Crystal; Symmetry; Theory; Frequency of the lowest Γ-point optical mode (negative values denote imaginary frequencies) [1/cm]
HfTi2P4; Immm; DFT-PBEsol; 77.73